DFT results

DD-PBE0 on HSE06 geometries run on rutile SnO2 (P42/mnm), N on O's site next to Zn on Sn's site, charge -2, spin 1/2, about C2v symmetry finished: total spin-up minus spin-down population of the N atoms = 0.94 electrons, total spin-up minus spin-down population of the O atoms = 0.07 electrons, total spin-up minus spin-down population of the Sn atoms = -0.01 electrons, total spin-up minus spin-down population of the Zn atoms = 0.00 electrons
HSE06 run on m-ZrO2, tantalum–nitrogen complex (Ta_Zr–N_O), +1 charge state, spin-1/2, at the O site with 3 Zr neighbors at an average distance of 2.09 Å, near-C1 symmetry (remark: this charge is never the stable one) finished: total spin-up minus spin-down population of the N atoms = 0.84 electrons, total spin-up minus spin-down population of the O atoms = 0.18 electrons, total spin-up minus spin-down population of the Ta atoms = -0.01 electrons, total spin-up minus spin-down population of the Zr atoms = -0.01 electrons